Calculated properties

In5As4Sb (space group No. 82), sheared by +2.4% between the [001] and [110] axes by GFN1-xTB (tight binding) → lowest zone-center optical phonon frequency (negative if imaginary) 23.54 cm⁻¹
Cr3Ge (space group Pm-3n) by r2SCAN → lowest zone-center optical phonon frequency (negative if imaginary) 159.6 cm⁻¹